First-principles data

When Sn substituting for Zn in Ti4AuZnC2 (space group P-6m2) (1 in 4) is calculated with OFR2 (remark: doubtful: it includes the strain energy of another functional's geometry), the substitution energy E_sub is -1.29 eV.

We ran GGA-PBEsol on In substituting for Si in Mg2SiO4 (space group P-3m1, No. 164) (substitution level 1/6) and found that its substitution energy E_sub is 7.47 eV.

We ran r2SCAN+D3(BJ) on F substituting for O (site 3 of 7) in ordered Ge0.2Si0.8O2 (space group Cm, No. 8) (substitution level 1/20) and found that its substitution energy E_sub is 3.15 eV.

When Sb substituting for Te (next to 3 In, 2 Pb and 1 Th) in ThIn2PbTe4 (thorium indium lead telluride) (space group P2/m, No. 10) (substitution level 1/16) is calculated with HSE (remark: doubtful: it includes the strain energy of another functional's geometry), the substitution energy E_sub is 1.35 eV.

When As substituting for O (site 4 of 4) in La2ZnO4 (space group P-1) (1 in 16) is calculated with GGA-PBEsol, the substitution energy E_sub is 4.41 eV.

We ran GGA-PBEsol on Co substituting for Cr in HfNbCr4 intermetallic (space group F-43m, No. 216) (substitution level 1/16) and found that its substitution energy E_sub is 0.05 eV.

We ran r²SCAN on Pd substituting for Cu in CoNi2Cu intermetallic (space group P4/mmm, No. 123) (substitution level 1/8) and found that its substitution energy E_sub is 0.03 eV.

When Ta substituting for Ge in Sc5Ge3 (scandium germanide) (space group P6_3/mcm, No. 193) (substitution level 1/12) is calculated with GGA-PBEsol, the substitution energy E_sub is 3.93 eV.

We ran GGA-PBEsol on Al substituting for In (12-fold site) in LaAuIn5 intermetallic (space group P4/mmm, No. 123) (substitution level 1/20) and found that its substitution energy E_sub is 0.33 eV.

We ran r²SCAN on Si substituting for Ge in Y5Ge3C (space group P63/mcm) (1 in 12) and found that its substitution energy E_sub is 0.43 eV.

We ran GGA-PBEsol on Mg substituting for Ru (site 1 of 3) in Ru2Ge3 (ruthenium germanide) (space group P-4c2, No. 116) (substitution level 1/16) and found that its substitution energy E_sub is 2.76 eV.

When Al substituting for Zn in Cu4Zn3 intermetallic (space group R-3, No. 148) (substitution level 1/12) is calculated with WC (remark: doubtful: it includes the strain energy of another functional's geometry), the substitution energy E_sub is -0.41 eV.

When In substituting for Si in Sc3CuZn3Si2 (scandium copper zinc silicide) (space group P31m, No. 157) (substitution level 1/6) is calculated with PET-MAD-S 1.6 (machine-learned potential), the substitution energy E_sub is 1.10 eV.

We ran HSE on Te substituting for Se (site 2 of 3) in Cd2Zn4S3Se3 (space group Pmm2, No. 25) (substitution level 1/6) and found that its substitution energy E_sub is 0.66 eV.

When Pb substituting for Al in In2AlBP4 (space group Amm2) (1 in 4) is calculated with r²SCAN (remark: doubtful), the substitution energy E_sub is 2.54 eV.

We ran PET-OMAD-S (machine-learned potential) on Cd substituting for Mg (site 1 of 2) in MgHgS2 (space group P1) (1 in 8) and found that its substitution energy E_sub is 1.58 eV.